Computed values

DFT-r2SCAN run on β-Ga₂O₃, iron substitutional on gallium next to the hydrogen interstitial, lowest formation energy configuration for each q (remark: the supercell may bias an open shell's anisotropy; not checked against measurements) finished: lowest principal value of the force dipole tensor at defect charge q = 0 (positive when it dilates the crystal) = 2.7 eV, intermediate eigenvalue of the elastic dipole tensor in charge state 0 (positive for lattice expansion) = 8.5 eV, largest principal value of the elastic dipole tensor in charge state 0 (positive for lattice expansion) = 8.7 eV
RPBE on r²SCAN geometries run on ZrSi2 in Cmcm, Li migration by the interstitial mechanism, axes c < a < b (remark: not checked against measurements) finished: in-plane migration barrier, (010) plane = 1.91 eV, upper bound on the barrier to 3D long-range migration, E_m = 3.74 eV, dissolution energy of Li at the rate-limiting saddle point (reference: bulk lithium) = 2.82 eV